Simulation summary

Q: What does r2SCAN+U give for PtTi5O12 (F222)?
A: The bulk modulus is 189 GPa.